DFT results

DFT (r2SCAN) run on Ni2PdCoFe2 [C2/m], (1 0 0)-oriented surface, 7.5 Å thin film finished: E_vac − EF = 4.25 eV
rVV10 run on MoTiZr2Se8 [C2/m], two-dimensional crystal, 1-layer finished: E_vac − EF = 5.32 eV